Calculated properties

[DFT-HSE06] monoclinic zirconia, complex of substitutional carbon on the oxygen site and substitutional tantalum on the zirconium site, most stable configuration of each charge state (remark: not checked against measurements): formation energy relative to the unstrained crystal at -1.5% hydrostatic volume strain, charge -1, Fermi energy at the valence band edge = 37 meV, formation energy relative to the unstrained crystal at +1.5% hydrostatic volume strain, charge -1, Fermi energy at the valence band edge = -9 meV, ΔE_form (-2% biaxial strain, (001) plane, q = -1, EF at VBM) = 95 meV, ΔE_form (+2% biaxial strain, (001) plane, q = -1, EF at VBM) = -25 meV, change in defect formation energy at -1% strain under uniaxial stress along [100], charge state -1, Fermi level at the VBM = 45 meV, change in defect formation energy at +1% strain under uniaxial stress along [100], charge state -1, Fermi level at the VBM = -38 meV
[HSE06 on r2SCAN geometries] amorphous In-Ga-O with In:Ga = 1:2, Ga atom (bonded to 5 O; 3.53 Å from the defect) at an O vacancy holding one H (charge -1; as H on metal; the missing O was bonded to 2 In and 1 Ga; nearest metals In at 1.9 Å, In at 1.9 Å, Ga at 1.9 Å, In at 3.3 Å and Ga at 3.5 Å) (remark: such values missed their lab check; a learned potential made the glass; metals trap two of the electrons, and in HSE06 such forms are almost never as stable as charge +1; the sign means little, as η is near 1): C_Q(⁷¹Ga) = -13.3 MHz
[DFT-r2SCAN] BN (space group F-43m), O migration by the vacancy mechanism, path: the lowest for long-range travel, on N's site, paired with a vacancy of N, charge +2 (remark: the pair may not be bound; a rival form or path lies close; not checked against measurements): lowest principal value of the elastic dipole difference, saddle point minus orientation-averaged ground state (positive = expansive) = -11.6 eV, ΔP2 (ΔP1 ≤ ΔP2 ≤ ΔP3), principal values of the saddle-point elastic dipole minus the orientation-averaged ground-state dipole, positive = expansive = 18.9 eV, max. principal value of the migration dipole tensor, transition state minus orientational average of the ground state (> 0 for expansion) = 32.8 eV
[G0W0@ωB97X-D3(BJ)//ωB97X-D3(BJ)] gaseous BH2Br, name: bromoborane: negative of the energy of occupied level 1 relative to vacuum, counted from the highest, degenerate levels grouped = 10.9 eV, negative of the energy of occupied level 2 relative to vacuum, counted from the highest, degenerate levels grouped = 11.8 eV, negative of the energy of occupied level 3 relative to vacuum, counted from the highest, degenerate levels grouped = 13.4 eV, negative of the energy of occupied level 4 relative to vacuum, counted from the highest, degenerate levels grouped = 14.3 eV, negative of the energy of occupied level 5 relative to vacuum, counted from the highest, degenerate levels grouped = 17.8 eV
[HSE06 on r2SCAN geometries] amorphous In-Ga-Zn oxide (In:Ga:Zn = 2:1:3), Ga atom (bonded to 4 O; 3.98 Å from the defect) at interstitial H (charge -1; as H on metal; nearest metals In at 1.9 Å, In at 2.0 Å, In at 3.0 Å, Zn at 3.5 Å and Zn at 3.6 Å) (remark: such values missed their lab check; a learned potential made the glass; usually not the lowest form at this charge; includes a lasting rearrangement of the glass): C_Q(⁷¹Ga) = -13.7 MHz
[DFT-r2SCAN] HfSi2 (hafnium disilicide) (space group Cmcm), C49 structure, axes c < a < b, in tension along [010], other stresses relaxed: true stress σ at a tensile strain of 30% = 15.7 GPa
[DFT-r2SCAN] amorphous In-Ga-Zn oxide (In:Ga:Zn = 3:1:2), O atom (bonded to 1 In, 1 Ga and 2 Zn; 3.32 Å from the defect) at an O vacancy holding one H (charge +1; as H on metal; the missing O was bonded to 1 In and 2 Zn; nearest metals Zn at 1.9 Å, Zn at 2.0 Å, In at 2.1 Å, In at 3.3 Å and Ga at 3.4 Å) (remark: not checked against measurements; a learned potential made the glass; without the cell's charged background, about 0.2 eV higher per unit of positive charge; with the core hole its sign may differ): initial-state chemical shift of the O 1s binding energy from its mean in the defect-free film = 0.57 eV, O 1s binding energy shift without final-state effects, relative to the same atom in the absence of the defect = 0.14 eV
[ωB97M(2) with measured sublimation enthalpies and rev-vdW-DF2's formation energy of the solid] reaction Ru(C6H6)(chd)(g) + AlH(CH3)2(g) → RuAl(s) + 2 C6H6(g) + 1/2 H2(g) + 2 CH4(g), chd: 1,3-cyclohexadiene (remark: the same calculation in ωB97M-V missed its lab check): ΔrH(298 K) = -3.29 eV